| compound | space group | case | observed | functional | remark | result |
|---|---|---|---|---|---|---|
| AgCd2InS4 | I-42m, no. 121 | - | - | GW (G0W0 from HSE06) | - | calculated band-gap energy 2.00 eV |
| ZrTa2Al4 | I4/mmm, no. 139 | - | - | r2SCAN meta-GGA | doubtful: two programs disagree under PBEsol | phonon contribution to the c-axis resistivity at 300 K 30.50 μΩ cm |
| Ba6SSe3Te2 | C2/m | - | - | DSH | - | calculated band-gap energy 3.08 eV |
| AlBAs2 | P-4m2 | - | - | PET-OMat-S (machine-learned potential) | - | atomic volume 18.6 Å3/atom |
| YZnSbO | P4/nmm, no. 129 | - | - | MACE-MPA-0 (machine-learned potential) | without LO-TO splitting | maximum zone-center phonon frequency (no LO-TO splitting) 419 cm^-1 |
| K6Cu2IBr3 | C2, no. 5 | - | - | PET-MAD-S 1.6 (machine-learned potential) | - | arithmetic mean of the Voigt and Reuss shear moduli 6.64 GPa; VRH-averaged elastic modulus E 16.72 GPa; Poisson's ratio (Voigt–Reuss–Hill average) 0.260; longitudinal wave velocity of the polycrystalline aggregate 2.786 km s⁻¹; speed of sound (shear waves, polycrystal) 1.587 km s⁻¹; Debye temperature Θ_D from the average sound velocity 155.9 K |
| B1 InN | - | under biaxial strain of -2.4% in the (110) plane | unstrained InN (P63mc): density 6.88 g/cm³ | HSE06 hybrid DFT | - | mass density 8.857 g/cm3; nearest-neighbor distance averaged over all atoms 2.264 angstrom; shortest In nearest-neighbour distance 2.264 angstrom; longest In–neighbour distance in the first coordination sphere 2.311 angstrom; ε_⊥ (normal to the (110) plane) 1.619 % |
| Hf4TiS6Se4 | P3m1 | - | - | HSE06+D3(BJ) | doubtful: it includes the strain energy of another functional's geometry | formation energy per atom -1.67 eV atom⁻¹ |